Calculated properties

clean NiAl(110), surface Al atom (bonded to 6 Ni and 4 Al, and to Zn of the adsorbate; level with the adsorbate-free surface's top heavy atom; one of 2 alike) beside intact adsorbed ZnMe2, adsorbate coverage of 1.08 per nm²
functional: r2SCAN+rVV10
remark: at best metastable, as a reacted form is lower
shortest Al-Ni bond distance: 2.49 Å
longest Al–Ni bond length: 2.59 Å
smallest bonded Al–Al distance: 2.85 Å
d_max(Al–Al): 2.93 Å
bond length between surface Al and adsorbate Zn: 2.69 Å